{"formula": "amorphous 1:4:1 indium-gallium-zinc oxide", "case": "Ga atom (bonded to 4 O at 1.82 to 1.89 Å), quenched, defect-free, sample ID 5", "xc": "HSE06 on r2SCAN geometries", "remark": "such values missed their lab check; a learned potential made the glass", "quadrupole interaction constant C_Q of the ⁷¹Ga nucleus [MHz]": -15.6}
{"formula": "Hf(NEtMe)4 adsorbed on bare MgO(100)", "case": "coverage 0.71 per nm², intact", "xc": "r2SCAN+rVV10", "E_def(surface) [eV]": 0.80, "distortion energy of the adsorbate, E_dist,ads [eV]": 1.61, "interaction energy of the deformed adsorbate and surface [eV]": -4.14, "nonlocal vdW term of the adsorption energy [eV]": -1.06}